Calculated properties

Task: estimate the BEEF-vdW result for Cl₅Fr₂MoO (space group No. 107).
Answer: net magnetization 0.1 μB per atom

Q: What does r2SCAN+SOC give for Ag₂Na₂Se₄Th (space group No. 12)?
A: The hole eff. mass (directional harmonic avg.) is 0.600 m₀.

Q: What does PBEsol give for NiTaTi₂ (space group No. 123) (remark: doubtful: it relaxed to a cell whose proportions differ from the given one's by over 8%)?
A: The E_f is -0.2 eV atom⁻¹.

Q: What does LDA give for a 2D slab of GeSeTe (space group No. 25) (3-layer-thick film) (remark: doubtful)?
A: The workfunction is 4.5 eV.

Task: estimate the rVV10 result for Si substituting for As in AsP₃ (space group No. 160) (on 1 of 16 sublattice sites).
Answer: substitutional energy 0.1 eV

Task: estimate the PET-OMat-S (machine-learned potential) result for a neutral Mo vacancy in MoFeIr6 (space group P4/mmm) (32-atom cell, from the pure elements) (remark: not the ground state).
Answer: formation enthalpy 3.1 eV

Task: estimate the PET-OMat-S (machine-learned potential) result for V2Nb2C3Si (space group P3m1).
Answer: stiffness matrix element C44 166.0 GPa and Voigt-Reuss-Hill Poisson ratio ν_VRH 0.244

Q: What does r2SCAN+rVV10 give for Al₄NiPt₃ (space group No. 123)?
A: The density of states within about 0.4 eV of the Fermi energy is 0.368 states/eV per atom.

Q: What does PBEsol give for As substituting for Sb in CsCl-type SbU (on 1 of 16 sublattice sites)?
A: The a-axis lattice constant is 3.653 Å, the average distance from the impurity site to the 8 nearest atoms is 3.074 Å and the per-atom volume change ΔV/V_0 is -1.025 %.

Q: What does HISS give for the neutral Cl vacancy (2-fold site) in a sheet of AgAuCl₄ (calculated in a cell of 36 atoms) (remark: doubtful)?
A: The EA is 5.7 eV.

Q: What does r²SCAN give for the (10-10) surface of YRh4Ga2Al (space group R-3m) (5.0 Å film)?
A: The density of states within about 0.2 eV of the Fermi energy is 0.565 states/eV per atom.

Q: What does LAK give for Lu substituting for Sc in ScO2 (space group C2/m) (1 in 8)?
A: The calculated largest spacing between adjacent energy levels near the Fermi level is 4.143 eV and the calculated energy separation between the highest filled and lowest empty states is 4.143 eV.

Q: What does PBEsol give for CrIr3 (space group Pm-3m)?
A: The compression modulus is 348 GPa.

Task: estimate the MS-PBEl result for Mg₆OSn₂ (space group No. 164) (remark: doubtful: it includes the strain energy of another functional's geometry).
Answer: E_f -0.6 eV atom⁻¹

Task: estimate the SCAN result for neutral antisite Tc on the Tl sublattice in Cl₆TcTl₂ (space group No. 225) (36-atom host supercell, chemical potentials taken from the elemental phases) (remark: doubtful: it includes the strain energy of another functional's geometry).
Answer: formation enthalpy 7.1 eV

Task: estimate the HSE06 result for MgRh₄Se₈(001) (space group No. 216) (10.4 Å thick film) (remark: doubtful: it includes the strain energy of another functional's geometry).
Answer: specific surface energy 0.4 J/m²

Task: estimate the PBEsol+DMFT result for a (110) surface slab of Ag₂HfZr (≈7 Å thick, Zr → Nb substitution at the outermost Zr sites).
Answer: largest persistent d-electron local moment in the paramagnet 0.518 μ_B, largest unscreened (instantaneous) d-shell local moment 1.863 μ_B and quasiparticle mass renormalisation 1.212

Q: What does PBEsol give for Co₆Fe₃Ni₂Pd₄ (space group No. 8)?
A: The calculated band gap E_g is 0.0 eV.

Q: What does AM05 give for a neutral Mn-on-Cr antisite in CrMn2Si (space group P4/mmm) (32-atom cell)?
A: The density of states within about 0.4 eV of the Fermi energy is 0.809 states/eV per atom, the spin polarization around the Fermi energy is 3.38 %, the total spin magnetic moment of the cell is 1.617 μ_B and the largest single-site spin moment (m_max) is 1.498 μ_B.

Q: What does r2SCAN+SOC give for Ge₂IrPt(001) (space group No. 11) (12.4 Å thick film)?
A: The calculated band gap E_g is 0.0 eV.

Task: estimate the rVV10 result for Bi substituting for Mn in MnSe (space group No. 129) (on 1 of 16 sublattice sites).
Answer: a-axis lattice constant 4.089 Å, cell parameter along the c axis 5.514 Å, average distance from the impurity site to the 4 nearest atoms 2.897 Å and per-atom volume change ΔV/V_0 2.830 %

Q: What does r²SCAN give for Cl substituting for Se in Cu₂HgS₃SeSn (space group No. 8) (on 1 of 4 sublattice sites)?
A: The substitutional energy is 0.2 eV.

Q: What does MACE-MPA-0 (machine-learned potential) give for Mg3Ga (space group Fmmm)?
A: The average volume per atom is 21 Å³/atom.

Q: What does rMS-RPBEl give for a neutral Al interstitial in AlAs₆In₅ (space group No. 2) (calculated in a cell of 36 atoms)?
A: The density of states within about 0.4 eV of the Fermi energy is 0.402 states/eV per atom.